{"formula": "GeF2Cl2 system under study", "xc": "VASP (PBE-TS)", "U_latt [kJ mol⁻¹]": 43.4, "molar vol. [cm³/mol]": 73.4, "density [g/cc]": 2.47}
{"formula": "LaPd2In(111) slab", "sg": "No. 225", "xc": "DFT (PBE)", "surface energy [J/m2]": 0.81}
{"formula": "LiSr2Cu3Se4", "sg": "No. 31", "case": "hydrogen in an interstitial position", "xc": "the study of a defect (r2SCAN+rVV10, against HSE06's band edges)", "mid-gap defect formation energy in the most favourable chemical-potential limit [eV]": 1.85, "defect formation energy of interstitial hydrogen in the +1 charge state for EF at the top of the valence band [eV]": 1.41}
{"formula": "ZnSnS3", "sg": "No. 36", "xc": "r2SCAN+rVV10", "net magnetization [μ_B/atom]": 0.00}
{"formula": "CaIF", "sg": "No. 129", "xc": "r2SCAN meta-GGA", "density [g/cc]": 4.13, "formation energy ΔEcp relative to the most competing phases [meV atom⁻¹]": -1, "cohesive energy (E_coh) [eV per atom]": 4.46}
{"formula": "VMo3As", "sg": "No. 129", "xc": "r2SCAN meta-GGA", "average volume per atom [Å^3/atom]": 15.4}
{"formula": "LaPd", "sg": "No. 63", "xc": "r2SCAN meta-GGA", "enthalpy of formation [eV per atom]": -0.82}
{"formula": "Pt3B(001) slab", "sg": "No. 8", "xc": "r2SCAN meta-GGA", "S adsorption energy with the functional used in this calculation [eV]": -0.98}
{"formula": "BiSF", "sg": "No. 11", "xc": "r2SCAN+rVV10", "calculated band gap Eg [eV]": 1.82}
{"formula": "Be-doped diamond (C) grown at 1700 °C with a dopant concentration of 10^18.45 cm⁻³", "xc": "VASP (PBEsol)", "remark": "an upper limit", "log₁₀(compensating charge density/cm⁻³)": 12}
{"formula": "CdCl2", "sg": "No. 12", "xc": "r2SCAN+D4", "net magnetization [μ_B/atom]": 0.00}
{"formula": "CrIr3", "sg": "Pm-3m", "xc": "DFT (PBE)", "density [g/cc]": 18.74, "formation energy ΔEcp relative to the most competing phases [meV atom⁻¹]": -109, "cohesive energy (E_coh) [eV per atom]": 6.76, "density of states at the Fermi energy [per eV per atom]": 0.76}
{"formula": "Al2BAs2O8(AsO4)", "sg": "No. 5", "xc": "r2SCAN meta-GGA", "enthalpy of formation [eV per atom]": -2.04}
{"formula": "Ru2AuAl3", "sg": "No. 164", "xc": "r2SCAN meta-GGA", "average volume per atom [Å^3/atom]": 13.8}
{"formula": "10^19.02 cm⁻³ Ga-doped Si–5 at.% Ge grown at a temperature of 700 °C", "xc": "VASP (PBEsol with hybrid band edges)", "log₁₀ of the valence-band hole concentration in cm⁻³": 19.02, "acceptor level measured from the valence-band edge [eV]": 0.0413, "log₁₀(compensating charge density/cm⁻³)": 12.85, "thermodynamic supersaturation [eV]": 0.00488}
{"formula": "MgIr2B2(111) slab", "sg": "No. 70", "xc": "BEEF-vdW, on RPBE's structures", "energy of adsorption Ead of oxygen at the BEEF-vdW level [eV]": -1.29}
{"formula": "KTh2C2Te2", "sg": "C2/m", "xc": "r2SCAN+rVV10", "calculated band gap Eg [eV]": 0.00}
{"formula": "Tb5Ni2Te2", "sg": "Cmcm", "case": "no spin", "xc": "r2SCAN meta-GGA", "remark": "4f levels left out", "calculated band gap Eg [eV]": 0.00}
{"formula": "PtIn", "sg": "No. 191", "xc": "DFT (PBE)", "net magnetization [μ_B/atom]": 0.00}
{"formula": "3R-CuAlO2", "case": "hydrogen in an interstitial position", "xc": "the study of a defect (r2SCAN+rVV10, against HSE06's band edges)", "mid-gap defect formation energy in the most favourable chemical-potential limit [eV]": 1.85}
{"formula": "TlSn2I5", "sg": "No. 140", "xc": "r2SCAN+rVV10", "net magnetization [μ_B/atom]": 0.00}
{"formula": "KAg2Si2(101) slab", "sg": "No. 139", "xc": "DFT (PBE)", "work function φ [eV]": 2.66}
{"formula": "HfTiSe4", "sg": "P2/m", "xc": "optB86b-vdW", "net magnetization [μ_B/atom]": 0.00}
{"formula": "Ca2Pt", "sg": "P-62m", "xc": "r2SCAN meta-GGA", "density [g/cc]": 5.93, "formation energy ΔEcp relative to the most competing phases [meV atom⁻¹]": 13, "cohesive energy (E_coh) [eV per atom]": 4.08, "density of states at the Fermi energy [per eV per atom]": 0.39}